DFT results

We ran AM05 on beta-SiC (+0.5% biaxial strain in the (110) plane) and found that its strain energy E$_s$ is 0.870 meV atom⁻¹ and its direction-averaged in-plane stress σ$_{ip}$ (positive for tension) is 2.764 GPa. We ran r²SCAN+D3(BJ)+SOC on NaLiRaSnSe$_4$ in I-4, tetragonal (+2.4% uniaxial strain along [001]) and found that its strain energy E$_s$ is 1.574 meV atom⁻¹ and its uniaxial tensile stress (negative in compression) is 0.710 GPa.